{"formula": "amorphous InGaZnO4 cooled from the melt at 3 K/ps", "case": "O atom (neighbours Ga at 1.95 Å (which has 4 O), Zn at 1.98 Å (4 O), Ga at 2.06 Å (5 O), Zn at 2.11 Å (4 O); H at 2.26 Å; 2.26 Å from the defect) at interstitial H (charge 0; as H on metal; nearest metals Zn at 1.8 Å, Ga at 2.1 Å, Ga at 2.4 Å, Ga at 2.6 Å and Ga at 3.3 Å)", "xc": "r²SCAN", "remark": "a learned potential made the glass; the structure isn't a minimum in HSE06; this form is never the stable one in HSE06", "site-projected s spin magnetisation (PAW sphere) [electrons]": 0.006, "atomic p spin population (PAW sphere) [electrons]": 0.128}
{"formula": "amorphous phase of In-Ga-Zn-O with 1:1:4 cation stoichiometry", "case": "H atom (neighbours Zn at 1.63 Å (which has 3 O), Ga at 1.83 Å (4 O); nearest O at 2.42 and 2.43 Å) at an O vacancy holding one H (charge 0; as H on metal; the missing O was bonded to 2 Ga and 2 Zn; nearest metals Zn at 1.4 Å, Ga at 1.9 Å, Ga at 2.3 Å, Zn at 2.6 Å and Zn at 3.0 Å)", "xc": "HSE06 on r²SCAN geometries", "remark": "a learned potential made the glass; this form is never the stable one in HSE06", "site-projected s spin magnetisation (PAW sphere) [electrons]": 0.030}
{"formula": "In-Zn-O in the amorphous phase (In:Zn at. ratio 1:5)", "case": "O atom (neighbours Zn at 1.93 Å (which has 4 O), In at 2.09 Å (5 O), In at 2.13 Å (4 O), Zn at 2.35 Å (5 O); 3.63 Å from the defect) at an O vacancy holding one H (charge 0; as H on metal; the missing O was bonded to 2 In and 1 Zn; nearest metals In at 2.3 Å, Zn at 2.5 Å, Zn at 2.6 Å, In at 2.7 Å and In at 2.8 Å)", "xc": "HSE06 on r²SCAN geometries", "remark": "a learned potential made the glass; the structure isn't a minimum in HSE06; this form is never the stable one in HSE06", "site-projected s spin magnetisation (PAW sphere) [electrons]": 0.005, "atomic p spin population (PAW sphere) [electrons]": 0.051}
{"formula": "amorphous phase of In-Ga-Zn-O with 2:1:1 cation stoichiometry", "case": "O atom (neighbours Zn at 1.93 Å (which has 4 O), In at 2.13 Å (5 O), In at 2.22 Å (6 O), In at 2.61 Å (5 O); 2.62 Å from the defect) at an O vacancy (charge +1; the missing O was bonded to 2 In and 2 Zn; nearest metals Zn at 1.8 Å, Zn at 1.9 Å, In at 2.0 Å, In at 2.4 Å and Ga at 3.7 Å)", "xc": "LAK on r²SCAN geometries", "remark": "a learned potential made the glass; it may ionize in a larger cell; this form is never the stable one in HSE06", "site-projected s spin magnetisation (PAW sphere) [electrons]": 0.010, "atomic p spin population (PAW sphere) [electrons]": 0.060}
{"formula": "Ga-Zn-O in the amorphous phase (Ga:Zn at. ratio 1:1)", "case": "O atom (neighbours Ga at 1.84 Å (which has 3 O), Ga at 1.93 Å (5 O), Ga at 1.97 Å (4 O); 1.97 Å from the defect) at an O vacancy holding one H (charge 0; as H on metal; the missing O was bonded to 3 Ga; nearest metals Ga at 1.8 Å, Ga at 1.9 Å, Ga at 2.3 Å, Zn at 3.1 Å and Zn at 3.2 Å)", "xc": "LAK on r²SCAN geometries", "remark": "a learned potential made the glass; this form is never the stable one in HSE06", "site-projected s spin magnetisation (PAW sphere) [electrons]": 0.011, "atomic p spin population (PAW sphere) [electrons]": 0.133}
{"formula": "Ga-Zn-O in the amorphous phase (Ga:Zn at. ratio 5:1)", "case": "O atom (neighbours Ga at 1.90 Å (which has 3 O), Ga at 1.91 Å (4 O), Ga at 1.92 Å (4 O); 3.18 Å from the defect) at an O vacancy holding one H (charge 0; as H on metal; the missing O was bonded to 3 Ga; nearest metals Ga at 1.7 Å, Ga at 1.8 Å, Ga at 2.4 Å, Ga at 3.4 Å and Ga at 3.7 Å)", "xc": "LAK on r²SCAN geometries", "remark": "a learned potential made the glass; this form is never the stable one in HSE06", "site-projected s spin magnetisation (PAW sphere) [electrons]": 0.006, "atomic p spin population (PAW sphere) [electrons]": 0.053}
{"formula": "amorphous In-Ga oxide (In:Ga = 3:1)", "case": "In atom (neighbours O at 2.10, 2.11, 2.12, 2.15 and 2.22 Å; nearest metal In at 3.16 Å; 2.55 Å from the defect) at an O vacancy (charge +1; the missing O was bonded to 4 In; nearest metals In at 2.0 Å, In at 2.3 Å, In at 2.6 Å, In at 3.4 Å and In at 3.9 Å)", "xc": "r²SCAN", "remark": "a learned potential made the glass; it may ionize in a larger cell; this form is never the stable one in HSE06", "site-projected s spin magnetisation (PAW sphere) [electrons]": 0.008, "atomic p spin population (PAW sphere) [electrons]": 0.006, "atomic d spin population ρd within the PAW radius [electrons]": 0.005}
{"formula": "Ga-Zn-O in the amorphous phase (Ga:Zn at. ratio 1:2)", "case": "O atom (neighbours Zn at 1.91 Å (which has 4 O), Zn at 2.01 Å (3 O), Zn at 2.05 Å (4 O), Zn at 2.19 Å (4 O); 3.65 Å from the defect) at an O vacancy holding one H (charge 0; as H on metal; the missing O was bonded to 2 Ga and 2 Zn; nearest metals Ga at 1.8 Å, Zn at 2.6 Å, Zn at 2.8 Å, Zn at 3.3 Å and Ga at 3.4 Å)", "xc": "HSE06 on r²SCAN geometries", "remark": "a learned potential made the glass; this form is never the stable one in HSE06", "site-projected s spin magnetisation (PAW sphere) [electrons]": 0.006, "atomic p spin population (PAW sphere) [electrons]": 0.066}
{"formula": "amorphous Ga2O3 (a-Ga2O3)", "case": "O atom (neighbours Ga at 1.84 Å (which has 3 O), Ga at 1.88 Å (5 O), Ga at 1.98 Å (3 O); 2.39 Å from the defect) at an O vacancy holding one H (charge 0; as H on metal; the missing O was bonded to 3 Ga; nearest metals Ga at 2.2 Å, Ga at 2.4 Å, Ga at 2.6 Å, Ga at 3.1 Å and Ga at 3.3 Å)", "xc": "r²SCAN", "remark": "a learned potential made the glass; this form is never the stable one in HSE06", "site-projected s spin magnetisation (PAW sphere) [electrons]": 0.009, "atomic p spin population (PAW sphere) [electrons]": 0.050}
{"formula": "amorphous In-Ga-Zn oxide (In:Ga:Zn = 1:3:6)", "case": "Zn atom (neighbours O at 1.97, 2.03, 2.09 and 2.10 Å; H at 1.70 Å; nearest metal Zn at 2.95 Å; 1.7 Å from the defect) at interstitial H (charge 0; as H on metal; nearest metals Zn at 1.7 Å, In at 2.3 Å, Zn at 2.5 Å, Ga at 2.6 Å and Ga at 3.2 Å)", "xc": "HSE06 on r²SCAN geometries", "remark": "a learned potential made the glass; the structure isn't a minimum in HSE06; this form is never the stable one in HSE06", "site-projected s spin magnetisation (PAW sphere) [electrons]": -0.011, "atomic p spin population (PAW sphere) [electrons]": 0.009, "atomic d spin population ρd within the PAW radius [electrons]": 0.058}
{"formula": "In-Zn-O in the amorphous phase (In:Zn at. ratio 1:3)", "case": "In atom (neighbours O at 2.05, 2.07, 2.12, 2.28 and 2.29 Å; nearest metal Zn at 3.07 Å; 4.7 Å from the defect) at an O vacancy (charge +1; the missing O was bonded to 4 Zn; nearest metals Zn at 1.7 Å, Zn at 2.0 Å, Zn at 2.4 Å, Zn at 2.5 Å and Zn at 3.4 Å)", "xc": "HSE06 on r²SCAN geometries", "remark": "a learned potential made the glass; this form is never the stable one in HSE06", "site-projected s spin magnetisation (PAW sphere) [electrons]": 0.005, "atomic p spin population (PAW sphere) [electrons]": 0.004, "atomic d spin population ρd within the PAW radius [electrons]": 0.001}
{"formula": "amorphous phase of In-Ga-Zn-O with 2:3:1 cation stoichiometry", "case": "Ga atom (neighbours O at 1.83, 1.84 and 1.91 Å; nearest metal Zn at 3.12 Å; 1.85 Å from the defect) with the most spin in its sphere at an O vacancy (charge +1; the missing O was bonded to 2 Ga and 1 Zn; nearest metals Ga at 1.8 Å, Zn at 2.0 Å, In at 2.5 Å, Ga at 3.0 Å and Zn at 3.2 Å)", "xc": "r²SCAN", "remark": "a learned potential made the glass; it may ionize in a larger cell; this form is never the stable one in HSE06", "site-projected s spin magnetisation (PAW sphere) [electrons]": 0.107, "atomic p spin population (PAW sphere) [electrons]": 0.092, "atomic d spin population ρd within the PAW radius [electrons]": 0.006}
{"formula": "amorphous phase of In-Ga-Zn-O with 2:1:2 cation stoichiometry", "case": "In atom (neighbours O at 1.99, 2.02, 2.10 and 2.10 Å; nearest metal Zn at 3.17 Å; 3.18 Å from the defect) at interstitial H (charge 0; as H on metal; nearest metals Zn at 1.7 Å, Zn at 2.8 Å, Ga at 2.9 Å, In at 3.2 Å and In at 3.3 Å)", "xc": "HSE06 on r²SCAN geometries", "remark": "a learned potential made the glass; the structure isn't a minimum in HSE06; this form is never the stable one in HSE06", "site-projected s spin magnetisation (PAW sphere) [electrons]": -0.001, "atomic p spin population (PAW sphere) [electrons]": -0.001, "atomic d spin population ρd within the PAW radius [electrons]": 0.000}
{"formula": "amorphous In-Zn oxide (In:Zn = 1:2)", "case": "Zn atom (neighbours O at 1.85, 1.97 and 1.99 Å; nearest metal Zn at 2.85 Å; 2.02 Å from the defect) at an O vacancy (charge +1; the missing O was bonded to 2 In and 2 Zn; nearest metals In at 1.8 Å, Zn at 2.0 Å, In at 2.6 Å, Zn at 3.0 Å and Zn at 3.0 Å)", "xc": "r²SCAN", "remark": "a learned potential made the glass; this form is never the stable one in HSE06", "site-projected s spin magnetisation (PAW sphere) [electrons]": 0.020, "atomic p spin population (PAW sphere) [electrons]": 0.030, "atomic d spin population ρd within the PAW radius [electrons]": 0.013}
{"formula": "amorphous phase of In-Ga-Zn-O with 1:4:1 cation stoichiometry", "case": "Ga atom (neighbours O at 1.78, 1.82 and 1.83 Å; nearest metal Ga at 3.18 Å; 2.06 Å from the defect) at an O vacancy (charge +1; the missing O was bonded to 3 Ga; nearest metals Ga at 1.7 Å, Ga at 2.1 Å, Ga at 2.4 Å, Ga at 3.4 Å and In at 3.6 Å)", "xc": "r²SCAN", "remark": "a learned potential made the glass; this form is never the stable one in HSE06", "site-projected s spin magnetisation (PAW sphere) [electrons]": 0.045, "atomic p spin population (PAW sphere) [electrons]": 0.058, "atomic d spin population ρd within the PAW radius [electrons]": 0.008}
{"formula": "Ga-Zn-O in the amorphous phase (Ga:Zn at. ratio 2:1)", "case": "Ga atom (neighbours O at 1.82, 1.88 and 1.94 Å; nearest metal Ga at 2.98 Å; 1.71 Å from the defect) with the most spin in its sphere at an O vacancy holding one H (charge 0; as H on metal; the missing O was bonded to 3 Ga; nearest metals Ga at 1.7 Å, Ga at 1.7 Å, Ga at 2.0 Å, Ga at 3.3 Å and Zn at 3.4 Å)", "xc": "r²SCAN", "remark": "a learned potential made the glass; this form is never the stable one in HSE06", "site-projected s spin magnetisation (PAW sphere) [electrons]": 0.155, "atomic p spin population (PAW sphere) [electrons]": 0.119, "atomic d spin population ρd within the PAW radius [electrons]": 0.002}
{"formula": "In-Ga-O in the amorphous phase (In:Ga at. ratio 1:1)", "case": "In atom (neighbours O at 2.02, 2.05, 2.17, 2.28 and 2.49 Å; nearest metal Ga at 3.18 Å; 1.97 Å from the defect) at an O vacancy (charge +1; the missing O was bonded to 3 In; nearest metals In at 2.0 Å, In at 2.1 Å, In at 2.5 Å, Ga at 3.4 Å and In at 3.4 Å)", "xc": "HSE06 on r²SCAN geometries", "remark": "a learned potential made the glass; this form is never the stable one in HSE06", "site-projected s spin magnetisation (PAW sphere) [electrons]": 0.020, "atomic p spin population (PAW sphere) [electrons]": 0.024, "atomic d spin population ρd within the PAW radius [electrons]": 0.013}
{"formula": "amorphous phase of In-Ga-Zn-O with 1:3:2 cation stoichiometry", "case": "O atom (neighbours Ga at 1.86 Å (which has 3 O), Ga at 1.88 Å (4 O), In at 2.23 Å (5 O); 3.09 Å from the defect) at an O vacancy (charge +1; the missing O was bonded to 1 In, 1 Ga and 1 Zn; nearest metals Ga at 1.7 Å, Zn at 2.0 Å, In at 2.5 Å, Ga at 3.1 Å and In at 3.4 Å)", "xc": "HSE06 on r²SCAN geometries", "remark": "a learned potential made the glass; this form is never the stable one in HSE06", "site-projected s spin magnetisation (PAW sphere) [electrons]": 0.006, "atomic p spin population (PAW sphere) [electrons]": 0.071}
{"formula": "In-Zn-O in the amorphous phase (In:Zn at. ratio 1:1)", "case": "In atom (neighbours O at 2.06, 2.14, 2.15, 2.22 and 2.24 Å; nearest metal Zn at 2.90 Å; 3.84 Å from the defect) at interstitial H (charge 0; as H on metal; nearest metals Zn at 1.8 Å, Zn at 1.8 Å, Zn at 2.9 Å, Zn at 3.1 Å and In at 3.6 Å)", "xc": "LAK on r²SCAN geometries", "remark": "a learned potential made the glass; this form is never the stable one in HSE06", "site-projected s spin magnetisation (PAW sphere) [electrons]": -0.003, "atomic p spin population (PAW sphere) [electrons]": -0.002, "atomic d spin population ρd within the PAW radius [electrons]": 0.002}
{"formula": "amorphous phase of In-Ga-Zn-O with 1:1:2 cation stoichiometry", "case": "O atom (neighbours Ga at 1.87 Å (which has 3 O), Zn at 1.97 Å (4 O), In at 2.16 Å (5 O), Zn at 2.32 Å (5 O); 3.04 Å from the defect) at an O vacancy (charge +1; the missing O was bonded to 2 Ga and 1 Zn; nearest metals Ga at 1.6 Å, Ga at 2.0 Å, Zn at 2.3 Å, Zn at 3.5 Å and Ga at 3.6 Å)", "xc": "r²SCAN", "remark": "a learned potential made the glass; this form is never the stable one in HSE06", "site-projected s spin magnetisation (PAW sphere) [electrons]": 0.005, "atomic p spin population (PAW sphere) [electrons]": 0.066}
{"formula": "amorphous In-Ga-Zn oxide (In:Ga:Zn = 5:1:3)", "case": "Zn atom (neighbours O at 1.87, 1.94 and 2.02 Å; nearest metal Ga at 2.63 Å; 1.96 Å from the defect) at an O vacancy (charge +1; the missing O was bonded to 2 In, 1 Ga and 1 Zn; nearest metals Ga at 1.8 Å, Zn at 2.0 Å, In at 2.5 Å, In at 3.0 Å and Ga at 3.5 Å)", "xc": "r²SCAN", "remark": "a learned potential made the glass; this form is never the stable one in HSE06", "site-projected s spin magnetisation (PAW sphere) [electrons]": 0.028, "atomic p spin population (PAW sphere) [electrons]": 0.054, "atomic d spin population ρd within the PAW radius [electrons]": 0.023}
{"formula": "amorphous phase of In-Ga-Zn-O with 3:2:1 cation stoichiometry", "case": "Ga atom (neighbours O at 1.82, 1.85 and 1.87 Å; nearest metal In at 3.01 Å; 1.54 Å from the defect) with the most spin in its sphere at an O vacancy (charge +1; the missing O was bonded to 3 In and 1 Ga; nearest metals Ga at 1.5 Å, In at 1.9 Å, In at 2.3 Å, In at 2.9 Å and Ga at 3.7 Å)", "xc": "HSE06 on r²SCAN geometries", "remark": "a learned potential made the glass; this form is never the stable one in HSE06", "site-projected s spin magnetisation (PAW sphere) [electrons]": 0.050, "atomic p spin population (PAW sphere) [electrons]": 0.079, "atomic d spin population ρd within the PAW radius [electrons]": 0.015}
{"formula": "amorphous In-Ga-Zn oxide (In:Ga:Zn = 10:1:1)", "case": "In atom (neighbours O at 2.10, 2.11, 2.13, 2.15 and 2.22 Å; nearest metal In at 3.18 Å; 2.35 Å from the defect) at an O vacancy (charge +1; the missing O was bonded to 4 In; nearest metals In at 2.2 Å, In at 2.2 Å, In at 2.3 Å, In at 2.3 Å and In at 3.4 Å)", "xc": "LAK on r²SCAN geometries", "remark": "a learned potential made the glass; it may ionize in a larger cell; this form is never the stable one in HSE06", "site-projected s spin magnetisation (PAW sphere) [electrons]": 0.007, "atomic p spin population (PAW sphere) [electrons]": 0.004, "atomic d spin population ρd within the PAW radius [electrons]": 0.005}
{"formula": "amorphous In-Ga oxide (In:Ga = 1:2)", "case": "In atom (neighbours O at 2.08, 2.10, 2.13 and 2.20 Å; nearest metal Ga at 3.16 Å; 2.15 Å from the defect) at an O vacancy (charge +1; the missing O was bonded to 1 In and 2 Ga; nearest metals Ga at 1.7 Å, In at 2.1 Å, Ga at 2.5 Å, In at 3.1 Å and Ga at 3.6 Å)", "xc": "r²SCAN", "remark": "a learned potential made the glass; this form is never the stable one in HSE06", "site-projected s spin magnetisation (PAW sphere) [electrons]": 0.047, "atomic p spin population (PAW sphere) [electrons]": 0.043, "atomic d spin population ρd within the PAW radius [electrons]": 0.010}
{"formula": "amorphous phase of In-Ga-Zn-O with 1:2:1 cation stoichiometry", "case": "Ga atom (neighbours O at 1.82, 1.82, 1.85 and 1.86 Å; nearest metal In at 2.81 Å; 2.46 Å from the defect) at interstitial H (charge 0; as unbonded H; nearest metals Zn at 2.3 Å, Ga at 2.5 Å, Zn at 2.7 Å, Ga at 2.7 Å and In at 2.7 Å)", "xc": "LAK on r²SCAN geometries", "remark": "a learned potential made the glass; this form is never the stable one in HSE06", "site-projected s spin magnetisation (PAW sphere) [electrons]": -0.003, "atomic p spin population (PAW sphere) [electrons]": -0.005, "atomic d spin population ρd within the PAW radius [electrons]": 0.000}
{"formula": "amorphous phase of In-Ga-Zn-O with 3:1:2 cation stoichiometry", "case": "In atom (neighbours O at 2.04, 2.08, 2.08 and 2.14 Å; nearest metal In at 3.24 Å; 4.4 Å from the defect) at an O vacancy (charge +1; the missing O was bonded to 1 In, 1 Ga and 2 Zn; nearest metals In at 1.8 Å, Zn at 2.2 Å, Zn at 2.6 Å, Ga at 3.0 Å and Ga at 3.6 Å)", "xc": "HSE06 on r²SCAN geometries", "remark": "a learned potential made the glass; this form is never the stable one in HSE06", "site-projected s spin magnetisation (PAW sphere) [electrons]": 0.003, "atomic p spin population (PAW sphere) [electrons]": 0.001, "atomic d spin population ρd within the PAW radius [electrons]": 0.000}
{"formula": "In-Ga-O in the amorphous phase (In:Ga at. ratio 2:1)", "case": "Ga atom (neighbours O at 1.83, 1.84 and 1.86 Å; nearest metal Ga at 3.20 Å; 1.77 Å from the defect) with the most spin in its sphere at an O vacancy (charge +1; the missing O was bonded to 1 In and 2 Ga; nearest metals Ga at 1.8 Å, Ga at 2.1 Å, In at 2.3 Å, In at 3.1 Å and In at 3.5 Å)", "xc": "r²SCAN", "remark": "a learned potential made the glass; it may ionize in a larger cell; this form is never the stable one in HSE06", "site-projected s spin magnetisation (PAW sphere) [electrons]": 0.078, "atomic p spin population (PAW sphere) [electrons]": 0.086, "atomic d spin population ρd within the PAW radius [electrons]": 0.009}
{"formula": "amorphous phase of In-Ga-Zn-O with 4:1:1 cation stoichiometry", "case": "O atom (neighbours Ga at 1.88 Å (which has 5 O), In at 2.09 Å (4 O), In at 2.11 Å (6 O); 3.06 Å from the defect) at an O vacancy (charge +1; the missing O was bonded to 3 In and 1 Zn; nearest metals In at 2.2 Å, In at 2.3 Å, Zn at 2.6 Å, In at 2.6 Å and Ga at 3.3 Å)", "xc": "r²SCAN", "remark": "a learned potential made the glass; it may ionize in a larger cell; this form is never the stable one in HSE06", "site-projected s spin magnetisation (PAW sphere) [electrons]": 0.005, "atomic p spin population (PAW sphere) [electrons]": 0.034}
{"formula": "In-Zn-O in the amorphous phase (In:Zn at. ratio 2:1)", "case": "In atom (neighbours O at 2.09, 2.11 and 2.12 Å; nearest metal Zn at 3.13 Å; 2.4 Å from the defect) with the most spin in its sphere at an O vacancy (charge +1; the missing O was bonded to 1 In and 3 Zn; nearest metals Zn at 1.9 Å, Zn at 2.4 Å, In at 2.4 Å, Zn at 2.5 Å and In at 3.3 Å)", "xc": "LAK on r²SCAN geometries", "remark": "a learned potential made the glass; this form is never the stable one in HSE06", "site-projected s spin magnetisation (PAW sphere) [electrons]": 0.134, "atomic p spin population (PAW sphere) [electrons]": 0.094, "atomic d spin population ρd within the PAW radius [electrons]": -0.002}